First-principles data

## molybdenum(IV) oxide [Pa-3], cell parameters taken from RuO₂
WC results
density of states within about 0.4 eV of the Fermi energy: 0.600 states/eV per atom
spin polarisation near the Fermi level: 18.87 %
highest spin moment of any atom: 1.338 Bohr magnetons

## Ti4Ir2Co4NiPtAl4 [I-42m], +2% uniaxial strain along [001], other dimensions held
r²SCAN results
density of states within about 0.4 eV of the Fermi energy: 0.331 states/eV per atom
spin polarisation near the Fermi level: 72.74 %
highest spin moment of any atom: 1.479 Bohr magnetons
E_strained − E_unstrained: 4.195 meV/atom
uniaxial stress (+ tensile, − compressive): 5.302 GPa

## Ca₃Mn₂N₄ [C2/m], spin-paired calculation
GGA-PBEsol results
density of states within about 0.4 eV of the Fermi energy: 0.514 states/eV per atom
ΔE vs. FM start: 3.78 meV per Mn atom

## PuPb [Cmmm]
LDA results
density of states within about 0.4 eV of the Fermi energy: 2.771 states/eV per atom
spin polarisation near the Fermi level: 83.35 %
highest spin moment of any atom: 5.319 Bohr magnetons

## silver aluminum ditelluride [Pmn2₁]
WC results
density of states within about 0.4 eV of the Fermi energy: 0.060 states/eV per atom

## Fe₂PtCu₈ [C2/m]
TM results
density of states within about 0.4 eV of the Fermi energy: 0.522 states/eV per atom
spin polarisation near the Fermi level: -36.73 %
highest spin moment of any atom: 2.733 Bohr magnetons

## AgMg₅ [I4/mcm], cell parameters taken from AgCd₅
HSE results
density of states within about 0.4 eV of the Fermi energy: 0.337 states/eV per atom

## CuCo₂Al₃ [I4/mmm], shear strain of +6.75% between the [100] and [001] directions
LDA results
density of states within about 0.4 eV of the Fermi energy: 0.513 states/eV per atom

## NbMn₈Fe₃ [P3m1]
GGA-PBEsol results
remark: doubtful
density of states within about 0.4 eV of the Fermi energy: 1.278 states/eV per atom
spin polarisation near the Fermi level: -3.73 %
G_VRH: 109.1 GPa
modulus of elasticity (Hill average): 281.6 GPa
C11: 388.6 GPa
C12: 157.0 GPa

## Ag₆Pd₂Sn₃Sb [Pmm2]
vdW-DF-cx results
density of states within about 0.4 eV of the Fermi energy: 0.431 states/eV per atom

## MgMnCoPt [P-42m]
GGA-PBEsol results
density of states within about 0.4 eV of the Fermi energy: 0.813 states/eV per atom
spin polarisation near the Fermi level: 19.56 %
highest spin moment of any atom: 3.117 Bohr magnetons

## WHfS₂Te₂ [P-3m1], biaxially strained by -1% in the (0001) plane
LDA results
density of states within about 0.4 eV of the Fermi energy: 0.439 states/eV per atom

## Ti₄Mn₂Ir₄NiPtAl₄ [I-42m], cell parameters taken from Hf₄Mn₂Ir₄NiPtAl₄
GGA-PBEsol results
density of states within about 0.4 eV of the Fermi energy: 0.455 states/eV per atom

## C₁₄H₈AuBi₆O₂ [P-1], under an applied pressure of 3 GPa
HSE06+D3(BJ) results
density of states within about 0.4 eV of the Fermi energy: 0.081 states/eV per atom

## Hf₄Ta₄Ti₇Mn [P-43m]
OFR2 results
density of states within about 0.4 eV of the Fermi energy: 1.516 states/eV per atom

## Cu₃AsSeS₃ [Ama2]
vdW-DF2 results
density of states within about 0.4 eV of the Fermi energy: 0.258 states/eV per atom